DFT results

When an antimony-for-carbon substitution (Sb_{C}) in CSi3 in R3m, no. 160 (sublattice concentration 1/7) is calculated with revTPSS, the D(E) averaged from about 0.4 eV below to about 0.4 eV above EF is 0.196 states/eV per atom.
When Hf3Zr2N5 in C2/m is calculated with r2SCAN meta-GGA, the D(E) averaged from about 0.4 eV below to about 0.4 eV above EF is 0.302 states/eV per atom.
When Li2AuP in P63/mmc, no. 194 is calculated with WC, the D(E) averaged from about 0.4 eV below to about 0.4 eV above EF is 0.082 states/eV per atom.
When TiMo in Cmmm is calculated with r2SCAN meta-GGA, the D(E) averaged from about 0.4 eV below to about 0.4 eV above EF is 1.017 states/eV per atom.
When a neutral Sn vacancy (site 1 of 4) in Sn4SiGe3 in Pm (32-atom cell) is calculated with DFT (PBE), the D(E) averaged from about 0.4 eV below to about 0.4 eV above EF is 0.284 states/eV per atom.
We ran DFT (PBE) on W2MoN3 in P-6m2, no. 187 and found that its D(E) averaged from about 0.4 eV below to about 0.4 eV above EF is 0.529 states/eV per atom.
We ran r2SCAN meta-GGA on rock-salt germanium(II) telluride and found that its D(E) averaged from about 0.4 eV below to about 0.4 eV above EF is 0.130 states/eV per atom.
We ran r2SCAN meta-GGA on Ta3Ni2Si in Fd-3m, no. 227 and found that its D(E) averaged from about 0.4 eV below to about 0.4 eV above EF is 0.778 states/eV per atom.
We ran DFT (PBEsol) on delta-Al3Ni2 and found that its D(E) averaged from about 0.4 eV below to about 0.4 eV above EF is 0.276 states/eV per atom.
When La2MnFeSi2 in P-4m2, no. 115 is calculated with DFT (PBEsol), the D(E) averaged from about 0.4 eV below to about 0.4 eV above EF is 0.971 states/eV per atom, the spin polarization near the Fermi level is -39.78 %, the largest on-site spin moment is 1.603 Bohr magnetons and the LaFeSi–LaMnSi mixing energy (P4/nmm endmembers as reference) is 12.71 meV/atom.
We ran DFT-LDA on AlB2-type zirconium boride and found that its D(E) averaged from about 0.4 eV below to about 0.4 eV above EF is 0.104 states/eV per atom.
When CuNiSe2 in P3m1, no. 156 is calculated with DFT (PBE), the D(E) averaged from about 0.4 eV below to about 0.4 eV above EF is 0.556 states/eV per atom.
We ran r2SCAN meta-GGA on the neutral silicon vacancy (V_{Si}) (site 1 of 2) in dipalladium silicide in P31m, no. 157 (27-site supercell) and found that its D(E) averaged from about 0.4 eV below to about 0.4 eV above EF is 0.312 states/eV per atom.
When an antimony-for-germanium substitution (Sb_{Ge}) in ordered Si1.5Ge0.5C in P3m1, no. 156 (sublattice concentration 1/4) is calculated with DFT (PBEsol), the D(E) averaged from about 0.4 eV below to about 0.4 eV above EF is 0.215 states/eV per atom.
We ran PBE+D3 on a neutral Al-on-Te antisite in CuAlTe2 in R-3m (28-atom cell) and found that its D(E) averaged from about 0.4 eV below to about 0.4 eV above EF is 0.331 states/eV per atom.
When W substituting for Zr in ZrTiN2 in R-3m (1 in 7) is calculated with DFT (PBEsol), the D(E) averaged from about 0.4 eV below to about 0.4 eV above EF is 0.396 states/eV per atom.
When an iodine-for-selenium substitution (I_{Se}) (site 1 of 3) in HfPtSe3Te in Pm, no. 6 (8.33% I substitution) is calculated with r²SCAN+rVV10, the D(E) averaged from about 0.4 eV below to about 0.4 eV above EF is 0.298 states/eV per atom.
When a carbon-for-fluorine substitution (C_{F}) in anti-CdI2-type disilver monofluoride (25% C substitution) is calculated with DFT (PBEsol) (remark: doubtful), the D(E) averaged from about 0.4 eV below to about 0.4 eV above EF is 0.384 states/eV per atom.
When a lead-for-niobium substitution (Pb_{Nb}) (site 1 of 3) in HfTa2Nb3N6 in Pm, no. 6 (sublattice concentration 1/6) is calculated with r2SCAN meta-GGA, the D(E) averaged from about 0.4 eV below to about 0.4 eV above EF is 0.278 states/eV per atom.
When Si substituting for N (next to 3 Al and 1 Ga) in GaAl3N2As2 in R3m (1 in 8) is calculated with SCAN, the D(E) averaged from about 0.4 eV below to about 0.4 eV above EF is 0.116 states/eV per atom.
When Ge substituting for Si in ZrCuSiAs in P4/nmm (under +2% of biaxial strain in the (001) plane (on the ordered crystal's own axes), 12.5% Ge) is calculated with DFT (PBE), the D(E) averaged from about 0.4 eV below to about 0.4 eV above EF is 0.187 states/eV per atom.
We ran r²SCAN+rVV10 on MgNSe3 in R-3, no. 148 and found that its D(E) averaged from about 0.4 eV below to about 0.4 eV above EF is 0.170 states/eV per atom.
We ran r2SCAN meta-GGA on a neutral Re vacancy in Na2Re2AsP in P4mm (under +3% of biaxial strain in the (001) plane, 24-atom cell) and found that its D(E) averaged from about 0.4 eV below to about 0.4 eV above EF is 0.490 states/eV per atom.
When Ni3PtPd2Au2 in Fmm2, no. 42 is calculated with DFT (PBE) (remark: doubtful: the average over energy may be far from the value at the Fermi level itself, and can even change the other way), the D(E) averaged from about 0.4 eV below to about 0.4 eV above EF is 1.376 states/eV per atom and the spin polarization near the Fermi level is -55.19 %.
We ran DFT (PBE) on a neutral gold-on-zirconium antisite (Au_{Zr}) in A15 Zr3Au in Pm-3n, no. 223 (32-site supercell) (remark: doubtful: the average over energy may be far from the value at the Fermi level itself, and can even change the other way) and found that its D(E) averaged from about 0.4 eV below to about 0.4 eV above EF is 0.953 states/eV per atom.
We ran r2SCAN meta-GGA on Ru2Pt in Immm and found that its D(E) averaged from about 0.4 eV below to about 0.4 eV above EF is 0.854 states/eV per atom.
When a fluorine-for-carbon substitution (F_{C}) in Hf2TiCN2 in P3m1, no. 156 (sublattice concentration 1/4) is calculated with vdW-DF2, the D(E) averaged from about 0.4 eV below to about 0.4 eV above EF is 0.348 states/eV per atom.
When a ruthenium-for-iron substitution (Ru_{Fe}) in filled skutterudite SrFe4Sb12 (25% Ru substitution) is calculated with revPBE (remark: doubtful), the D(E) averaged from about 0.4 eV below to about 0.4 eV above EF is 0.479 states/eV per atom and the spin polarization near the Fermi level is -70.45 %.
We ran WC on a sheet of SbVTe2Se2 and found that its D(E) averaged from about 0.4 eV below to about 0.4 eV above EF is 0.514 states/eV per atom, its spin polarization near the Fermi level is 37.76 % and its largest on-site spin moment is 1.125 Bohr magnetons.
We ran DFT (PBE) on ZrTiCoSi2 in I-4m2 and found that its D(E) averaged from about 0.4 eV below to about 0.4 eV above EF is 0.783 states/eV per atom, its spin polarization near the Fermi level is 26.96 % and its largest on-site spin moment is 0.764 Bohr magnetons.
We ran DFT (PBEsol) on a neutral O vacancy in BaTi2As2O in P4/mmm (24-atom cell) and found that its D(E) averaged from about 0.4 eV below to about 0.4 eV above EF is 0.662 states/eV per atom.
When PbHCl in P63/mmc is calculated with r2SCAN meta-GGA, the D(E) averaged from about 0.4 eV below to about 0.4 eV above EF is 0.079 states/eV per atom.